| Crystal | Symmetry | Theory | ΔEf [eV atom⁻¹] |
|---|---|---|---|
| ZnRh2Pd | I-4m2 | DFT (r2SCAN) | -0.19 |